At the LDA level, Ge-doped t-Hf0.5Zr0.5O2 (P42/nmc, 6.25% Ge on cation sites) (film constrained in plane to the (111) net of the polar phase, biaxially strained by -1%, own lowest-energy orientation, alloy modeled by one Hf15Zr15Ge2O64 SQS) (remark: not checked against measurements; the tetragonal cell is distorted, and is tetragonal only on average) shows a pseudocubic lattice parameter, shortest axis of 5.018 Å, an intermediate pseudocubic lattice parameter of 5.037 Å and a longest pseudocubic lattice parameter of 5.144 Å.
At the HSE06 level, O incorporated on the C sublattice in 4H-silicon carbide (4H polytype, charge +1, spin 1/2, on the hexagonal site of C, about Cs symmetry, nucleus: Si with 4 C at 1.88 to 1.89 Å, 3.09 Å from the atom with the most spin, mean of 2 alike) shows an atomic spin population (Voronoi partitioning) of 0.011 electrons, a PAW-sphere s spin population of the atom of 0.004 electrons and a p-projected spin magnetization within the atom's PAW sphere of 0.003 electrons.
According to RPBE//rev-vdW-DF2, the elementary step Ti(NH2)I3* → TiI3* + NH2* on TiN(100) with mixed N/Ti termination (remark: this method puts whole depositions too far uphill) has a reaction energy with each species adsorbed separately of 1.24 eV.
At the HSE06 on r²SCAN geometries level, a Ga atom (bonded to 4 O at 1.77 to 1.89 Å) in amorphous InGaZnO4 of low density (4.75 g/cm³) (defect-free, quenched sample 3) (remark: such values missed their lab check; a learned potential made the glass) shows a ⁷¹Ga quadrupole coupling constant (C_Q) of -23.5 MHz.